Formula & Functional & Remark & Vibrational thermal conductivity at 300 K [W/(m K)] \\
\hline
amorphous Fe67Co18B8P7 & DFT-r2SCAN & a learned potential made the glass; this method failed its lab check & 0.89 \\